Simulation summary

formula & system & functional & remark & ¹⁷O quadrupolar coupling constant C_Q [MHz] \\
\hline
InGaZnO4 in the amorphous state & O atom (bonded to 1 Ga and 2 Zn; 1.80 Å from the defect) at interstitial H (charge +1; as a hydroxyl; nearest metals Ga at 2.5 Å, Zn at 2.6 Å, Zn at 2.7 Å, In at 2.7 Å and Zn at 3.1 Å) & LAK on r²SCAN geometries & such values missed their lab check; a learned potential made the glass & -2.24 \\